Simulation summary

- rock-salt MgO supercell with 1 of its 16 Mg atoms replaced by Be, (111) film clamped to the lattice of NbN, space group Cm, pseudocubic axes a ≤ b ≤ c: DFT (LDA) (remark: the same calculation in PBEsol on the r2SCAN+rVV10 structure missed its lab check) optical permittivity along a 3.22, optical permittivity along b 3.23, optical permittivity along c 3.23
- the asymmetric 43.2° grain boundary (5 -8 4)/(-10 -2 1) (Σ35) in L12 Ni3Si: r2SCAN + Landauer transport (remark: this method missed its lab check on pure metals' clean boundaries; may depend on the cell's size; a form of nearly equal energy has another resistance; without spin, though a magnetic state lies lower) specific resistance 9.24 fΩ m², mean electron reflection probability (incident from the (5 -8 4) grain) 74.7 %, mean electron reflection probability (incident from the (-10 -2 1) grain) 72.9 %, Landauer conductance per area 0.07988 ×10¹⁵ S/m²
- bare monoclinic WO3(001) substrate, ordered monolayer of the thiol C12H23F3S (R-SH → RS* + H*, R = 12,12,12-trifluorododecyl, H* on a surface anion), 1.84 molecules per nm², 1 per cell: rev-vdW-DF2 (remark: this kind of calculation missed its lab check; such changes were mostly too negative; protons moved, so the layer isn't quite the equation's product) change in work function on coating (the step in the vacuum level, with no band bending) -1.07 eV
- CHCHO adsorbed on the Ru(10-15) surface: RPBE//rev-vdW-DF2 (remark: the same calculation in rev-vdW-DF2 missed its lab check) formation energy (against CH4(g), H2O(g) and H2(g)) 2.74 eV
- monoclinic hafnium oxide in P2_1/c, No. 14, carbon-for-oxygen substitution neighboring an yttrium-for-hafnium substitution, charge 0, at a 3-fold site of O, C1 symmetry, local vibrational mode: the only one: DFT-r2SCAN (remark: its lab check passed, but had no case like this) harmonic wavenumber 873 cm-1, harmonic wavenumber (¹³C in place of ¹²C at the defect's C) 849 cm-1, harmonic wavenumber (¹⁸O in place of ¹⁶O at an O 1.48 Å from the defect's C) 863 cm-1
- Mo interstitial in a-TiO2, charge +4, Fermi level at mid-gap, mean over cells' lowest sites: DD-PBE0 on r2SCAN geometries (remark: not checked against measurements; a learned potential made the glass; charge or spin leaves the guest in some cells; an electronic state is unsure) solution energy (against a free Mo atom) -9.38 eV
- H-terminated Si(111) (one H per top-layer Si atom), surface Si atom (bonded to H and 3 Si; 0.9 Å below the adsorbate-free surface's top heavy atom) beside reacted F2 (split into 2 × F (on Si)), coverage 0.87 per nm²: PBEsol ΔSCF on r2SCAN+rVV10 geometries (remark: other products may be lower) core-level Si 2p3/2 binding energy (from the vacuum level of the adsorbate-free surface, calibrated to one measured line) 104.16 eV, core-level Si 2p3/2 binding-energy shift (relative to the substrate's own line) 0.04 eV
- Si(OEt)4 adsorbed on amorphous SiO2 with 4.1 Si-CH3 per nm², coverage 0.69 per nm², intact: RPBE-D3//r2SCAN+rVV10 (remark: not checked against measurements; one small patch, and a learned potential made the glass) adsorption energy (negative if bound) -0.81 eV
- Si-terminated (0001) surface of 4H-SiC with one hydrogen atom adsorbed on each terminal Si, Ru atom (in H3O4Ru; bonded to 4 O, and to 2 Si and C of the surface) of reacted RuO4 (split into ORu (on C and Si) and 3 × OH (with H from the slab, on Si)), coverage 1.02 per nm²: r2SCAN ΔSCF on r2SCAN+rVV10 geometries (remark: its lab check passed, but had no case like this; its calibration, in a metal, may not carry over; other products may be lower; less sure for a transition metal in a compound) core-level Ru 3d5/2 binding energy (from the vacuum level of the adsorbate-free surface, calibrated to one measured line) 285.90 eV
- bare Mo(110), reaction Ti(NMe2)4 → Ti(NMe2)3* + NMe2* (dissociative adsorption), 1.12 nm² cell: rev-vdW-DF2//r2SCAN+rVV10 (remark: not checked against measurements) adsorption energy before reaction (negative if bound) -3.10 eV, reaction energy (from the separated reactants to the product) -2.73 eV, reaction energy (from the separated reactants to the product, at the best site found) -3.49 eV
- gas-phase dissociative electron attachment e⁻ + FeMe → Fe + CH3⁻: PBE0-D3(BJ)//ωB97X-D3(BJ) (remark: not checked against measurements) thermochemical threshold energy at 0 K 2.00 eV
- initially bare RuAl(110), after adsorbing 8.0 S per nm², 1.00 nm² cell: r2SCAN+rVV10 (remark: r2SCAN+rVV10's magnetism here may be an artefact; this method missed its lab check on level shifts) work function 5.53 eV, change in work function from the unmodified surface 0.70 eV
- amorphous In-Ga-Zn oxide (In:Ga:Zn = 1:3:2), O atom (bonded to 2 Ga and 1 Zn; 2.28 Å from the defect) at interstitial H (charge -1; as a hydroxyl; nearest metals Zn at 2.6 Å, In at 2.6 Å, In at 2.7 Å, Ga at 3.0 Å and Ga at 3.1 Å): HSE06 on r2SCAN geometries (remark: such values missed their lab check; a learned potential made the glass; metals trap two of the electrons, and in HSE06 such forms are almost never as stable as charge +1) quadrupole coupling C_Q of ¹⁷O 4.06 MHz
- gas-phase ion-pair formation e⁻ + Hnacnac → CH3NHCCHC(CH3)NCH3⁺ + CH3⁻ + e⁻, parent molecule: N,N'-dimethyl-2,4-pentanediimine (enamine): r2SCAN-D4//ωB97X-D3(BJ) (remark: not checked against measurements) thermochemical threshold energy at 0 K 10.13 eV
- unimolecular decomposition VF5⁻ → F⁻ + VF4 in vacuum: ωB97M-V//ωB97X-D3(BJ) (remark: not checked against measurements; a structure keeps a stray imaginary mode) dissociation energy at 0 K 3.55 eV
- Mg2Ir5BeB2 in P4/mbm, r2SCAN structure: r2SCAN + Boltzmann transport with a constant relaxation time (remark: this method missed its lab check on Hall coefficients for a constant mean free path; may not be converged; so anisotropic that a polycrystal's value can lie far from the mean) ordinary weak-field Hall coefficient at 295 K (negative if electron-like) (field along a) 0.988 ×10⁻¹⁰ m³/C, ordinary weak-field Hall coefficient at 295 K (negative if electron-like) (field along c) 1.57 ×10⁻¹⁰ m³/C, ordinary weak-field Hall coefficient at 295 K (negative if electron-like) (averaged over directions) 1.18 ×10⁻¹⁰ m³/C
- gallium phosphide in P6_3mc, No. 186, Holt-type inversion domain boundary on (10-10), after sliding sideways from the ideal structure, repeated every 30 Å: DFT-r2SCAN (remark: not checked against measurements) theoretical band gap narrowing 0.391 eV, valence band edge relative to the perfect crystal's 0.264 eV, conduction band edge relative to the perfect crystal's -0.127 eV
- vacuum-separated ZrO2 (100) slab containing 8 cation planes and constructed from the nonpolar orthorhombic structure (space group Pbcn), indexed on a 5.0 × 5.6 × 5.2 Å cell, bare: r2SCAN+rVV10 (remark: not checked against measurements; the Pbcn crystal isn't quite a minimum; it may have no barrier to the lower form; only metastable) surface energy (mean of both faces) 2.12 J/m2, energy relative to the bulk monoclinic (P21/c) phase 622.8 meV per cation, energy above the lowest structure found for this film 115 meV per cation, magnitude of the difference between its faces' vacuum levels 0.00 eV
- magnesium oxide, carbon-for-oxygen substitution neighboring a vacancy on the oxygen sublattice, in the lowest form on its migration path: DFT-PBEsol (remark: the supercell may bias an open shell's anisotropy; not checked against measurements) lowest principal value of the elastic dipole (positive if it expands the crystal) (charge 0) 7.4 eV, middle principal value of the elastic dipole (positive if it expands the crystal) (charge 0) 7.6 eV, highest principal value of the elastic dipole (positive if it expands the crystal) (charge 0) 13.6 eV
- bare α-Al2O3(0001), Si atom (in SiH; bonded to H, and to 3 O of the surface) of reacted SiH2I2 (split into SiH (on O), H (on Al) and 2 × I (on Al)), coverage 0.73 per nm²: HSE06 ΔSCF on r2SCAN+rVV10 geometries (remark: its lab check passed, but had no case like this; other products may be lower) core-level Si 2p3/2 binding energy (from the vacuum level of the adsorbate-free surface, calibrated to one measured line) 106.67 eV
- an isolated pair of neutral He and As atoms, lowest electronic state found, spin-unrestricted: scalar-relativistic r2SCAN net number of unpaired spins (2.2 Å apart) 3, net number of unpaired spins (2.4 Å apart) 3, net number of unpaired spins (2.6 Å apart) 3, net number of unpaired spins (2.8 Å apart) 3, net number of unpaired spins (3 Å apart) 3
- NbN in Fm-3m, in shear on (001) along [110], other stresses relaxed: DFT-r2SCAN (remark: in r2SCAN the structure is unstable, or nearly so, even before it's strained) shortest Nb-N distance (among the unstrained crystal's neighbours, at the highest stress) 2.19 Å, longest Nb-N distance (among the unstrained crystal's neighbours, at the highest stress) 2.45 Å
- Al8Mo3 in C2/m, No. 12, vacancy on the molybdenum sublattice, cell with β = 101°: DFT-r2SCAN (remark: not checked against measurements; a lower path may exist; uses lower magnetic states in which it wasn't relaxed; the path runs obliquely to this direction) migration volume (along a) 4.1 Å³, Vineyard attempt frequency (along a) 1300 THz, magnitude of the saddle's imaginary frequency (along a) 2.8 THz
- N3≡Ga• dangling bond near the SiO2/GaN polar-face interfaces, 0.7 Å into the GaN from interface 1, the Ga face, (0001), of GaN against SiO2, total charge 0, reaction: Ga• + H2 → Ga-H + H: DFT-r2SCAN (remark: one path at one site in one model; the released atom ends up bonded, not free; the reactants have a lower arrangement; not checked against measurements) energy of the initial state relative to the neutral dangling bond alone and H2 in the gas 0.49 eV